Calculated properties

GGA-PBEsol run on orthorhombic AgGa₆Sn [#65], Cmmm site ordering finished: enthalpy of formation = 0.02 eV/atom
HSE run on Pb2Zn2SeTe3 [P-4m2], on the lattice of Cd2Zn2SeTe3 finished: lowest photon energy hν with α ≥ 10 μm⁻¹ = 1.719 eV, power reflection coefficient at 589 nm = 30.85 %, n(589 nm) = 3.376, Im(ñ) at 589 nm = 0.616, n(193 nm) = 1.539, Im(ñ) at 193 nm = 2.253
HSE run on orthorhombic TaTiMo₅Pd [#71] finished: calculated bandgap energy = 0.00 eV
GGA-PBEsol run on cubic MgSn₃N [#221] (remark: without LO-TO splitting) finished: maximum zone-center phonon frequency (no LO-TO splitting) = 148 cm-1
PBEsol+DMFT run on Pd5GeP [P4/mmm] finished: largest lasting magnetic moment of any d shell in the paramagnetic regime = 0.022 Bohr magnetons, largest instantaneous d-shell magnetic moment = 0.755 Bohr magnetons, quasiparticle mass enhancement factor m*/mb = 1.033
PET-OMat-S (machine-learned potential) run on tetragonal Ti₃NbNi₂ [#123] (remark: without LO-TO splitting) finished: maximum zone-center phonon frequency (no LO-TO splitting) = 291 cm-1
r²SCAN run on trigonal InAl₃SbAs₃ [#156] finished: enthalpy of formation = -0.45 eV/atom
GGA-PBEsol run on orthorhombic Ti₅In₃ [#65] finished: bulk modulus K = 111 GPa
r²SCAN run on tetragonal Nb₃B₂ [#127] finished: mean atomic volume = 12.7 Å^3/atom
vdW-DF2 run on cubic Mn₂CoPb [#216] finished: total magnetic moment per atom = 2.02 μ_B/atom
GGA-PBEsol run on orthorhombic Ni₅In₂ [#66] finished: Debye temperature ΘD from the average sound velocity = 362.1 K
HSE06+D3(BJ) run on monoclinic C₆H₂F₄ [#14], at 6 GPa finished: wavenumber of the lowest-lying optical phonon at the Brillouin zone centre (negative if imaginary) = 59.59 cm-1